{"compound": "Sr2GaSiC6", "space_group": "P-6m2", "method": "r²SCAN", "bandwidth of hyperbolic dispersion [eV]": 0.00, "chroma in the L*a*b* color space": 11, "CIE 1976 lightness (L*)": 62, "a*": 8, "CIELAB yellow-blue coordinate b*": -8, "smallest eigenvalue of the plasma frequency tensor [eV]": 1.97}